First-principles data

Within RPBE//rev-vdW-DF2, atomic H on H-precovered (11.9 nm⁻²) Al/Rh-terminated RhAl(110) (1.01 nm² cell) (remark: the same calculation in rev-vdW-DF2 missed its lab check on clean surfaces) is found to have a reaction energy of formation from gaseous H₂ of 0.02 eV and a change in E_ads with respect to the pristine surface (positive = less strongly bound) of 0.38 eV.